Calculated properties

We ran LDA on hexagonal CoCN2 (P6_3/mmc) and found that its stiffness matrix element C33 is 636.2 GPa, its stiffness matrix element C44 is 63.36 GPa, its isotropic Poisson ratio (VRH) is 0.335, its aggregate compressional wave velocity V_P is 7.935 km s⁻¹, its S-wave velocity of the polycrystalline material is 3.954 km s⁻¹ and its Θ_D (elastic) is 652.1 K.
When cubic Ir6Y2B (Fm-3m) (+2% biaxial strain in the (001) plane) is calculated with PBEsol, the N(E) within ~0.2 eV of E_F is 0.475 states/eV per atom, the ΔE vs. the undeformed cell is 14.55 meV/atom and the ⟨σ_∥⟩ (tension positive) is 7.451 GPa.
When rhombohedral Ni2AgIO6 (R3) (+2% biaxial strain in the (0001) plane) is calculated with HSE06 (remark: not the ground state), the magnetic moment is 0.4 μ_B/atom.
We ran vdW-DF-cx on rhombohedral FeNaF6 (R-3) and found that its hole eff. mass (directional harmonic avg.) is 4.227 m_e and its max. atomic spin moment m_s is 2.281 μ_B.
We ran LDA on cubic TaRb2Br6 (Fm-3m) and found that its heat of formation is -1.6 eV/atom.
We ran M06 on Rb2K2AgAuP2 (Pm) and found that its calculated electronic band gap is 2.4 eV.
When rhombohedral Hg7Se5Te2 (R3m) is calculated with LDA, the calculated electronic band gap is 0.0 eV.
When C6H8N3S5Re (P-1) is calculated with DD-RSH-CAM, the calculated electronic band gap is 3.0 eV.